Task: estimate the r2SCAN result for yttrium aluminum oxide (Y3AlO6) (space group Cmc2_1, orthorhombic).
Answer: E_f -3.74 eV/atom

Task: estimate the r2SCAN result for Ac2Pt (space group Pnma).
Answer: E_f -0.87 eV/atom

Task: estimate the r2SCAN result for calcium lanthanum hydride (CaLaH5) (space group R3m, rhombohedral).
Answer: E_f -0.66 eV/atom

Q: What does r2SCAN give for lithium calcium magnesium fluoride (Li2Ca3Mg2F12) (space group I4_1/acd, tetragonal)?
A: The E_f is -3.85 eV/atom.

Q: What does PBE give for SrThRu4 (space group P-3m1)?
A: The E_f is 0.00 eV/atom.

Q: What does r2SCAN give for cadmium uranate (space group R-3m, rhombohedral)?
A: The E_f is -2.64 eV/atom.

Q: What does r2SCAN give for zirconium tantalum carbide (ZrTa4C5) (space group I4/m, tetragonal)?
A: The E_f is -0.76 eV/atom.

Q: What does r2SCAN give for AlWO4F (space group C2/c, monoclinic)?
A: The E_f is -2.82 eV/atom.

Task: estimate the r²SCAN+rVV10 result for Ba3SbI3 (space group R3c, rhombohedral).
Answer: E_f -1.84 eV/atom

Task: estimate the r²SCAN+rVV10 result for Tl2AlTeI3 (space group P2_1/c, monoclinic).
Answer: E_f -0.63 eV/atom

Task: estimate the r²SCAN+rVV10 result for MgTeO4 (space group Pnc2, orthorhombic).
Answer: E_f -1.82 eV/atom

Task: estimate the r2SCAN result for Li2Er8H8S9 (space group P63/mmc).
Answer: E_f -1.75 eV/atom

Q: What does r2SCAN give for beta-Pd2As?
A: The E_f is -0.36 eV/atom.

Task: estimate the PBE result for NbRh intermetallic (space group Pmma, orthorhombic).
Answer: E_f -0.40 eV/atom

Q: What does r2SCAN give for V4RuRh2Pt intermetallic (space group Pm, monoclinic)?
A: The E_f is -0.44 eV/atom.

Q: What does r2SCAN give for SrCa3O4 (space group R-3m)?
A: The E_f is -3.14 eV/atom.